orthorhombic Nb2V2CrMoAl2 [Pmn21], (2,2) superlattice | SevenNet-0 (machine-learned potential) | bulk modulus 191 GPa
ScTiAu2 [P2/m], 2 + 2 superlattice | SevenNet-l3i5 (machine-learned potential) | bulk modulus 113 GPa
rhombohedral CsRbKCu3AsP [R3m], (1,1) superlattice | MACE-MPA-0 (machine-learned potential) | bulk modulus 12 GPa
orthorhombic SrNiPdGaSi [Pma2], (2,2) superlattice | SevenNet-0 (machine-learned potential) | bulk modulus 84 GPa
orthorhombic TiVB2 [Amm2], (1,1) superlattice | PET-OMAD-S (machine-learned potential) | bulk modulus 218 GPa
orthorhombic MnFeCo2Si2 [Pmc21], (1,1) superlattice | PET-OMat-S (machine-learned potential) | bulk modulus 162 GPa
tetragonal MgTaPtAu [P4mm], (1,1) superlattice | r²SCAN | bulk modulus 155 GPa
orthorhombic BeCu2SiSe2S2 [Amm2], (1,1) superlattice | PET-MAD-S 1.6 (machine-learned potential) | bulk modulus 74 GPa
trigonal ordered MgAu2Al0.5Ga0.5 [P-3m1], (1,1) superlattice | PET-OMAD-S (machine-learned potential) | bulk modulus 103 GPa
trigonal ordered Sr0.5Ca0.5AgAs0.5P0.5 [P3m1], (1,1) superlattice | PET-OMAD-S (machine-learned potential) | bulk modulus 59 GPa
antifluorite Mg2C | r²SCAN | bulk modulus 98 GPa [measured: bulk modulus = 87 GPa (cubic)]
trigonal ordered AgAl0.5Ga0.5O2 [P-3m1], (3,3) superlattice | GGA-PBEsol | bulk modulus 163 GPa
cubic LiCo2Si [Fm-3m] | GGA-PBEsol | bulk modulus 191 GPa
tetragonal Ti4ZnRh [P4/mmm], (1,1) superlattice | PET-MAD-S 1.6 (machine-learned potential) | bulk modulus 123 GPa
hexagonal MgAu2Al [P63/mmc] | PET-OMAD-S (machine-learned potential) | bulk modulus 105 GPa
tetragonal Ti2MoCu [P4/mmm] | PET-OMat-S (machine-learned potential) | bulk modulus 139 GPa